GFN1-xTB (tight binding) run on zincblende Si0.5Ge0.5, +1.6% (110) biaxial strain finished: lowest optical phonon at the zone centre (negative if imaginary) = 311.1 cm⁻¹
DFT (PBEsol) run on rhombohedral barium titanium oxide (R3m) finished: lowest optical phonon at the zone centre (negative if imaginary) = 171.2 cm⁻¹, mean electronic relative permittivity = 5.974, long-wavelength refractive index (mean over directions) = 2.444, birefringence (extraordinary less ordinary index) = -0.101 [observed: BaTiO3 (P4mm): electronic permittivity 5.8 (from n squared); BaTiO3 (perovskite): refractive index 2.4 (optical); BaTiO3 (tetragonal, P4mm): size of the birefringence 0.055 (single crystal, 298 K, negative, n_c - n_a = -0.055)]